- Bi2UO6 in P-3m1, under biaxial strain of +1.5% in the (0001) plane, other dimensions fixed: DSH theoretical smallest valence-to-conduction band gap at the same k-point 3.873 eV
- C12H6N2O2S2 in P2_1/c: r²SCAN0 theoretical smallest valence-to-conduction band gap at the same k-point 2.414 eV
- In3AlCd2O8 in R-3m: DFT-PBEsol theoretical smallest valence-to-conduction band gap at the same k-point 1.178 eV
- Tl4HClBr2 in P2/m: DD-RSH-CAM theoretical smallest valence-to-conduction band gap at the same k-point 2.885 eV
- Al4Ge4Te3S in Pm: rev-vdW-DF2 theoretical smallest valence-to-conduction band gap at the same k-point 0.631 eV
- Ba2ZnAsBi in P2_1/m, -3% (010) biaxial strain: DFT-HSE06 theoretical smallest valence-to-conduction band gap at the same k-point 0.739 eV, energy relative to the unstrained structure 11.52 meV atom⁻¹, avg. in-plane stress (+ = tension) -1.710 GPa
- Zr4N2O5 in I4cm, -1% (110) biaxial strain: DD-r²SCANH theoretical smallest valence-to-conduction band gap at the same k-point 4.110 eV
- Si3TeO8 in C2, lattice fixed to that of TeSe3O8: DFT-HSE06 theoretical smallest valence-to-conduction band gap at the same k-point 4.428 eV
- Zn8SeTe7 in Fmm2: DFT-HSE06 theoretical smallest valence-to-conduction band gap at the same k-point 2.164 eV
- AlGa2B2N5 in Imm2, shear strain of +1.8% between the [010] and [001] directions: DFT-HSE06 theoretical smallest valence-to-conduction band gap at the same k-point 4.209 eV, median energy of optical excitations 10.62 eV
- Hg2BeMgTe4 in P3m1: DFT-HSE06 theoretical smallest valence-to-conduction band gap at the same k-point 0.988 eV, orientationally averaged effective hole mass (harmonic average) 0.225 m₀
- Ca4H6BrCl in C2/m, uniaxial [010] strain of -1.5%: DFT-HSE06 theoretical smallest valence-to-conduction band gap at the same k-point 2.825 eV, energy relative to the unstrained structure 0.756 meV atom⁻¹, σ (uniaxial, tension positive) -1.015 GPa
- CaLi2PH in Cmcm: HSEsol theoretical smallest valence-to-conduction band gap at the same k-point 2.304 eV
- VIrGe in P-42m: DFT-HSE06 (remark: doubtful) theoretical smallest valence-to-conduction band gap at the same k-point 0.702 eV
- PbCa2SrTe4 in P2/m: HSE12s theoretical smallest valence-to-conduction band gap at the same k-point 2.703 eV
- In5LiS4Se4 in P-42m, uniaxial [110] strain of +1%: DFT-HSE06 theoretical smallest valence-to-conduction band gap at the same k-point 2.100 eV